First-principles data

Al2O3/4H-SiC(0001) stack, model's 5 Al atoms bonded to six O in the amorphous Al2O3 in a stack by PBEsol on HSE06 geometries (remark: atoms' shifts narrowly missed their lab check; one small model of the interface; the frozen core made Al's shifts 12% off in test molecules) => mean Al 2p chemical shift (initial state) from the average binding energy in the bulk-like region of the amorphous Al2O3 -0.22 eV, minimum initial-state ΔBE(Al 2p) vs. mean line in the a-Al2O3 interior -0.70 eV, maximum initial-state Al 2p core-level shift relative to the mean line inside the amorphous Al2O3 0.34 eV
orthorhombic HfO2(100) film on an amorphous Al2O3 substrate, model's 28 Al atoms bonded to four O in the amorphous Al2O3 in a stack by PBEsol on HSE06 geometries (remark: atoms' shifts narrowly missed their lab check; one small model of the interface; the frozen core made Al's shifts 12% off in test molecules) => mean Al 2p chemical shift (initial state) from the average binding energy in the bulk-like region of the amorphous Al2O3 -0.02 eV, minimum initial-state ΔBE(Al 2p) vs. mean line in the a-Al2O3 interior -0.65 eV, maximum initial-state Al 2p core-level shift relative to the mean line inside the amorphous Al2O3 0.63 eV
amorphous Al2O3 on amorphous Si3N4, model's 2 Al atoms bonded to three O and two N in the amorphous Al2O3 in a stack by PBEsol on HSE06 geometries (remark: atoms' shifts narrowly missed their lab check; one small model of the interface; the frozen core made Al's shifts 12% off in test molecules) => mean Al 2p chemical shift (initial state) from the average binding energy in the bulk-like region of the amorphous Al2O3 -0.14 eV, minimum initial-state ΔBE(Al 2p) vs. mean line in the a-Al2O3 interior -0.51 eV, maximum initial-state Al 2p core-level shift relative to the mean line inside the amorphous Al2O3 0.22 eV
amorphous Al2O3 between Pt(111) electrodes, model's 4 Al atoms bonded to three O and two Pt in the amorphous Al2O3 in a stack by PBEsol on r2SCAN geometries (remark: atoms' shifts narrowly missed their lab check; one small model of the interface; the shift's zero is unsure by a few tenths of an eV; the frozen core made Al's shifts 12% off in test molecules) => avg. initial-state Al 2p BE shift vs. the mean BE in a-Al2O3, 3–5.5 Å from the metal 0.05 eV, Al 2p ΔBE (initial state, min) vs. the a-Al2O3 average at 3–5.5 Å from the metal -0.26 eV, upper end of the range of initial-state Al 2p XPS shifts relative to the mean line 3 to 5.5 Å away from the metal in amorphous Al2O3 0.43 eV
Al2O3 film on the Ge(001) substrate, model's 25 Al atoms bonded to four O in the amorphous Al2O3 in a stack by PBEsol on HSE06 geometries (remark: atoms' shifts narrowly missed their lab check; one small model of the interface; the frozen core made Al's shifts 12% off in test molecules) => mean Al 2p chemical shift (initial state) from the average binding energy in the bulk-like region of the amorphous Al2O3 -0.08 eV, minimum initial-state ΔBE(Al 2p) vs. mean line in the a-Al2O3 interior -0.83 eV, maximum initial-state Al 2p core-level shift relative to the mean line inside the amorphous Al2O3 0.79 eV